## In2Ga3N5 in C2, No. 5, -3% strain along [010], no Poisson relaxation
GFN1-xTB (tight binding) results
energy relative to the unstrained cell: 5.409 meV/atom
uniaxial stress, positive in tension: -4.074 GPa

## CoNiAl2 in P4/mmm, +3% shear strain between [100] and [001]
MEAM (force field) results
energy relative to the unstrained cell: 4.139 meV/atom
shear stress: 3.735 GPa

## InGaAs2 in P3m1, No. 156, (0001) biaxial strain, ε = -1%
revTPSS results
energy relative to the unstrained cell: 2.202 meV/atom
mean in-plane stress, positive in tension: -1.288 GPa

## Sr2HfFeO6 in Fm-3m, No. 225, (001) biaxial strain, ε = +1.6%
DFT (PBEsol) results
remark: doubtful
energy relative to the unstrained cell: 7.113 meV/atom
mean in-plane stress, positive in tension: 5.977 GPa

## Hf2Ta3WC6 in C2, No. 5, -2% uniaxial strain parallel to [100]
SevenNet-l3i5 (machine-learned potential) results
energy relative to the unstrained cell: 4.924 meV/atom
uniaxial stress, positive in tension: -6.820 GPa

## In3GaN4 in Pm, No. 6, (010) biaxial strain, ε_∥ = +2%, ε_⊥ = 0
DFT (PBEsol) results
energy relative to the unstrained cell: 11.05 meV/atom
mean in-plane stress, positive in tension: 6.185 GPa

## Ta3NiSi4 in Pm, -3% biaxial strain in the (001) plane
RPBE results
energy relative to the unstrained cell: 14.16 meV/atom
mean in-plane stress, positive in tension: -5.779 GPa

## HgZnTe2 in P-4m2, No. 115, (110) biaxial strain, ε_∥ = +3%, ε_⊥ = 0
Stillinger-Weber (force field) results
energy relative to the unstrained cell: 17.30 meV/atom
mean in-plane stress, positive in tension: 2.876 GPa